Computed values

Task: estimate the PBE result for tetragonal zirconium ruthenium platinum silicide ZrRuPtSi2 [I-4m2, tetragonal] (remark: without LO-TO splitting).
Answer: highest-frequency Γ mode without LO–TO splitting 533 1/cm

Q: What does PBEsol give for rock-salt PbSe [Fm-3m, cubic]?
A: The bulk elastic modulus is 54 GPa.
As measured, it has a bulk modulus of 54 GPa (cubic, from single-crystal elastic constants).

Q: What does r²SCAN give for a nanosheet of Mo2S3Se?
A: The ionisation energy is 5.95 eV.

Task: estimate the PBE result for Pb2HfZrO6 [P4/mmm] (at 16 GPa).
Answer: cell volume per atom 13.3 A^3/atom